Simulation summary

## SiO₂ (amorphous, 4.1 surface F per nm²), Hf atom (bonded to 11 C and O, and to F of the surface) of intact adsorbed Hf(MeCp)2Me(OMe), coverage = 0.69/nm2
HSE06 ΔSCF on r2SCAN+rVV10 geometries results
remark: its lab check passed, but had no case like this; one small patch, and a learned potential made the glass; the surface is metastable, as it has a lower form; partly dissociated, with a bond stretched by over 18%; its calibration, in a metal, may not carry over; less sure for a transition metal in a compound
Hf 4f7/2 core-level binding energy (CLBE, from the surface's pre-adsorption vacuum level, aligned to one measured peak): 21.71 eV

## single F atom inserted into amorphous Ti₃₅Si₂₂N₄₃, in one cell, at the most stable site, with nearby atoms Si 1.70, Ti 2.28, Ti 2.61, Ti 2.67 Å away, without zero-point energy
PBEsol on rescaled r2SCAN geometries results
remark: not checked against measurements; a site's energy may be too low, if the glass itself settled; a most stable site has a host atom moved to another place, and a lower one may have been missed; a learned potential made the glass
incorporation energy per atom at the most stable site (F₂ gas reference): -4.54 eV